gas-phase dissociative electron attachment e⁻ + BH(OtBu) → B(OtBu) + H⁻ by ωB97M-V//ωB97X-D3(BJ) (remark: not checked against measurements) → thermodynamic energy threshold E<sub>thr</sub> at 0 K 1.42 eV
the gas-phase ion-pair formation e⁻ + Ca(allyl)2 → Ca(allyl)⁺ + allyl⁻ + e⁻ by PBE0-D3(BJ)//ωB97X-D3(BJ) (remark: not checked against measurements) → thermodynamic energy threshold E<sub>thr</sub> at 0 K 7.30 eV
gas-phase ion-pair formation e⁻ + GaEtCl2 → GaEtCl⁺ + Cl⁻ + e⁻ by r²SCAN-D4//ωB97X-D3(BJ) (remark: not checked against measurements) → thermodynamic energy threshold E<sub>thr</sub> at 0 K 7.70 eV
dissociative electron attachment to gas-phase SiCl<sub>3</sub>(O<sub>2</sub>CH) yielding SiCl<sub>2</sub>(O<sub>2</sub>CH)⁻ + Cl by PBE0-D3(BJ)//ωB97X-D3(BJ) (remark: not checked against measurements) → thermodynamic energy threshold E<sub>thr</sub> at 0 K 1.72 eV
the gas-phase dissociative ionization e⁻ + SiHClBr → SiHCl + Br⁺ + 2 e⁻ by ωB97M-V//ωB97X-D3(BJ) (remark: not checked against measurements) → thermodynamic energy threshold E<sub>thr</sub> at 0 K 14.18 eV
dissociative electron capture by gaseous SiH<sub>2</sub>(NH<sub>2</sub>)<sub>2</sub> to form the SiH<sub>2</sub>(NH<sub>2</sub>)⁻ anion and neutral NH<sub>2</sub> by B2GP-PLYP-D3(BJ)//ωB97X-D3(BJ) (remark: not checked against measurements) → thermodynamic energy threshold E<sub>thr</sub> at 0 K 3.66 eV
gas-phase dissociative ionization e⁻ + InMe2(OH2) → InMe2 + H2O⁺ + 2 e⁻ by B2GP-PLYP-D3(BJ)//ωB97X-D3(BJ) (remark: not checked against measurements) → thermodynamic energy threshold E<sub>thr</sub> at 0 K 12.75 eV
gas-phase dissociative ionization e⁻ + SeH(NEtMe) → SeH + NEtMe⁺ (rearranged) + 2 e⁻ by r²SCAN-D4//ωB97X-D3(BJ) (remark: not checked against measurements) → thermodynamic energy threshold E<sub>thr</sub> at 0 K 7.17 eV
ionizing collision of an electron with a free SiHClI<sub>2</sub> molecule producing SiHClI + I⁺ + 2e by CCSD(T)//ωB97X-D3(BJ) (remark: not checked against measurements) → thermodynamic energy threshold E<sub>thr</sub> at 0 K 13.26 eV
the gas-phase dissociative electron attachment e⁻ + InMe(OH)2 → In(OH)2 + CH3⁻ by r²SCAN-D4//ωB97X-D3(BJ) (remark: not checked against measurements) → thermodynamic energy threshold E<sub>thr</sub> at 0 K 2.47 eV
gas-phase dissociative electron attachment e⁻ + TiCp2Me → TiCp2 + CH3⁻ by r²SCAN-D4//ωB97X-D3(BJ) (remark: not checked against measurements) → thermodynamic energy threshold E<sub>thr</sub> at 0 K 2.19 eV
gas-phase dissociative ionization e⁻ + AlMe(Me-amd) → AlMe⁺ + Me-amd + 2 e⁻, Me-amd: N,N'-dimethylacetamidinato by r²SCAN-D4//ωB97X-D3(BJ) (remark: not checked against measurements) → thermodynamic energy threshold E<sub>thr</sub> at 0 K 11.09 eV
the gas-phase dissociative ionization e⁻ + GeMe3Et → GeMe3 + C2H5⁺ + 2 e⁻ by ωB97M-V//ωB97X-D3(BJ) (remark: not checked against measurements) → thermodynamic energy threshold E<sub>thr</sub> at 0 K 11.26 eV
dissociative electron capture by gaseous YCl<sub>3</sub>(C<sub>2</sub>H<sub>4</sub>) to form the YCl<sub>3</sub>⁻ anion and neutral C<sub>2</sub>H<sub>4</sub> by r²SCAN-D4//ωB97X-D3(BJ) (remark: not checked against measurements) → thermodynamic energy threshold E<sub>thr</sub> at 0 K -0.78 eV
gas-phase ion-pair formation e⁻ + SiH2Et → SiHEt⁺ + H⁻ + e⁻ by CCSD(T)//ωB97X-D3(BJ) (remark: not checked against measurements) → thermodynamic energy threshold E<sub>thr</sub> at 0 K 10.28 eV
the gas-phase dissociative electron attachment e⁻ + OsO3F → OsO2F + O⁻ by r²SCAN-D4//ωB97X-D3(BJ) (remark: not checked against measurements) → thermodynamic energy threshold E<sub>thr</sub> at 0 K 2.83 eV
the gas-phase dissociative ionization e⁻ + RuCp → Ru + Cp⁺ + 2 e⁻ by CCSD(T)//ωB97X-D3(BJ) (remark: not checked against measurements; some of this molecule's thresholds have a large triples correction; an atom's spin-orbit lowering may be too small) → thermodynamic energy threshold E<sub>thr</sub> at 0 K 11.80 eV
gas-phase dissociative electron attachment e⁻ + CoCp(PH3) → Co(PH3)⁻ (rearranged) + Cp by B2GP-PLYP-D3(BJ)//ωB97X-D3(BJ) (remark: not checked against measurements) → thermodynamic energy threshold E<sub>thr</sub> at 0 K 3.38 eV
gas-phase ion-pair formation e⁻ + Me2NNH2 → (CH3)2NNH⁺ + H⁻ + e⁻, parent molecule: 1,1-dimethylhydrazine by B2GP-PLYP-D3(BJ)//ωB97X-D3(BJ) (remark: not checked against measurements) → thermodynamic energy threshold E<sub>thr</sub> at 0 K 9.28 eV
the gas-phase dissociative ionization e⁻ + CF3OCH3 → CF3 + OCH3⁺ (rearranged) + 2 e⁻, parent molecule: methyl trifluoromethyl ether by r²SCAN-D4//ωB97X-D3(BJ) → thermodynamic energy threshold E<sub>thr</sub> at 0 K 11.54 eV
the gas-phase dissociative ionization e⁻ + InCl3(OMe2) → InCl3⁺ + Me2O + 2 e⁻ by B2GP-PLYP-D3(BJ)//ωB97X-D3(BJ) (remark: not checked against measurements) → thermodynamic energy threshold E<sub>thr</sub> at 0 K 12.08 eV
gas-phase dissociative ionization e⁻ + Se(iPr)Cl → Se(iPr) + Cl⁺ + 2 e⁻ by CCSD(T)//ωB97X-D3(BJ) (remark: not checked against measurements) → thermodynamic energy threshold E<sub>thr</sub> at 0 K 15.57 eV
F⁻ production by DEA to gas-phase SiF<sub>4</sub> with SiF<sub>3</sub> as the neutral fragment by B2GP-PLYP-D3(BJ)//ωB97X-D3(BJ) (remark: not checked against measurements) → thermodynamic energy threshold E<sub>thr</sub> at 0 K 3.59 eV
the gas-phase dissociative ionization e⁻ + SiH2(py) → SiH(py)⁺ + H + 2 e⁻, py: pyridine by B2GP-PLYP-D3(BJ)//ωB97X-D3(BJ) (remark: not checked against measurements) → thermodynamic energy threshold E<sub>thr</sub> at 0 K 8.84 eV
fragmentation of gaseous ZnH(CF<sub>3</sub>) into ZnH and CF<sub>3</sub>⁻ upon electron capture by r²SCAN-D4//ωB97X-D3(BJ) (remark: not checked against measurements) → thermodynamic energy threshold E<sub>thr</sub> at 0 K 1.41 eV
O⁻ production by DEA to gas-phase SeO<sub>3</sub> with SeO<sub>2</sub> as the neutral fragment by B2GP-PLYP-D3(BJ)//ωB97X-D3(BJ) (remark: not checked against measurements) → thermodynamic energy threshold E<sub>thr</sub> at 0 K 0.55 eV
the gas-phase dissociative ionization e⁻ + CF3CH=CHF → CF3CCHF⁺ (rearranged) + H + 2 e⁻, parent molecule: (E)-1,3,3,3-tetrafluoropropene by PBE0-D3(BJ)//ωB97X-D3(BJ) → thermodynamic energy threshold E<sub>thr</sub> at 0 K 12.48 eV
dissociative electron attachment to gas-phase GeF<sub>2</sub> yielding GeF⁻ + F by r²SCAN-D4//ωB97X-D3(BJ) (remark: not checked against measurements) → thermodynamic energy threshold E<sub>thr</sub> at 0 K 4.53 eV
dissociative electron attachment to gas-phase C<sub>3</sub>H<sub>6</sub> yielding CH<sub>3</sub>CHCH⁻ + H, parent molecule: propene by CCSD(T)//ωB97X-D3(BJ) (remark: not checked against measurements) → thermodynamic energy threshold E<sub>thr</sub> at 0 K 3.97 eV
gas-phase ion-pair formation e⁻ + Si(OMe)2(OtBu) → Si(OMe)(OtBu)⁺ + OCH3⁻ + e⁻ by B2GP-PLYP-D3(BJ)//ωB97X-D3(BJ) (remark: not checked against measurements) → thermodynamic energy threshold E<sub>thr</sub> at 0 K 9.47 eV
gas-phase electron-impact dissociative ionization e + LuF<sub>2</sub> → LuF⁺ + F + 2e by ωB97M-V//ωB97X-D3(BJ) (remark: not checked against measurements) → thermodynamic energy threshold E<sub>thr</sub> at 0 K 12.92 eV
gas-phase dissociative electron attachment e⁻ + SiH2Ph → SiHPh⁻ + H by ωB97M-V//ωB97X-D3(BJ) (remark: not checked against measurements) → thermodynamic energy threshold E<sub>thr</sub> at 0 K 1.66 eV